{"compound": "ScAu4ZnAl2", "space_group": "R-3m", "method": "r2SCAN", "intensity reflection coefficient at 450 nm [%]": 57, "intensity reflection coefficient at 550 nm [%]": 58, "intensity reflection coefficient at 633 nm [%]": 64, "intensity reflection coefficient at 650 nm [%]": 65}
{"compound": "Sr4Zn3", "space_group": "#166", "method": "r2SCAN", "average Bader volume per Sr atom [Å³]": 25.5, "average Bader volume per Zn atom [Å³]": 44.6}
{"compound": "Li2IrCuH6", "space_group": "#164", "method": "HSE06", "calculated bandgap [eV]": 2.32}
{"compound": "Y8GeP3Se4", "space_group": "#166", "method": "r2SCAN", "hyperbolic window width [eV]": 0.00, "average interband contribution to Im(ε) in the 800–2500 nm range": 1.6}